DFT results

* Zr6N in P-31m: r2SCAN (1/ρ)(dρ/dT) at 300 K 0.36 % per K, volume resistivity at 77 K 14 micro-ohm cm, 8 nm wire resistivity at 300 K along the best of three axes 100 micro-ohm cm, current-weighted electron mean free path at 300 K 3.5 nm, Drude scattering time τ at 300 K 8.9 fs, electronic thermal conductivity LσT at 300 K (Wiedemann–Franz) 8.1 W/m-K
* FeSi-type PdAl, conduction-band electrons: r2SCAN with spin–orbit coupling (remark: The undoped crystal's own electrons and holes change the coefficient by 10 μV/K or more up to 10²¹ per cm³ at 300 K, up to 10²¹ at 600 K and up to 10²¹ at 900 K, and the second set's often at heavier doping and lower temperature too. Those values, of which some even have their sign reversed, hang on the overlap, and on giving electrons and holes the same relaxation time. HSE06 gives these bands no gap) S at carrier concentration 1e+18 cm⁻³ and T = 900 K 32 μV K⁻¹, S at carrier concentration 1e+19 cm⁻³ and T = 900 K 32 μV K⁻¹, S at carrier concentration 1e+20 cm⁻³ and T = 900 K 31 μV K⁻¹, S at carrier concentration 1e+21 cm⁻³ and T = 900 K 27 μV K⁻¹
* NdMn₂Si₂ in I4/mmm, No. 139, 2p3/2 core orbital of silicon: HSE06 binding energy E_B (E_F = 0) 98.68 eV
* sarcopside-type Fe₃(PO₄)₂, temperature: 300 K: r2SCAN+U a-axis lattice thermal conductivity of a single 100 nm grain 3.3 W/m-K, phonon thermal conductivity in the b direction inside one 100 nm grain 3.8 W/m-K, lattice thermal conductivity κ_L of an individual 100 nm crystallite along the c axis 3.0 W/m-K
* defect chalcopyrite HgGa₂Se₄: r2SCAN+rVV10 cell volume per atom 25.5 Å³/atom
* half-Heusler YAuPb: r2SCAN with spin–orbit coupling (remark: The undoped crystal's own electrons and holes change the coefficient by 10 μV/K or more up to 10²⁰ per cm³ at 300 K, up to 10²⁰ at 600 K and up to 10²⁰ at 900 K, and the second set's often at heavier doping and lower temperature too. Those values, of which some even have their sign reversed, hang on the overlap, and on giving electrons and holes the same relaxation time. r2SCAN can close a real gap. HSE06 gives these bands no gap) intrinsic Seebeck coefficient at 300 K -28 μV K⁻¹, intrinsic Seebeck coefficient at 600 K -38 μV K⁻¹, intrinsic Seebeck coefficient at 900 K -49 μV K⁻¹
* CaSn2S3 in P-3m1: r2SCAN ΔH_f -1.04 eV/atom
* Sr₂SnS₃F₂ in Pnma, No. 62: r2SCAN energy above the convex hull 0.0 meV per atom, crystal binding energy relative to isolated atoms 4.61 eV/atom, theoretical density 4.22 g/cm^3, SOC-corrected formation energy -2.429 eV/atom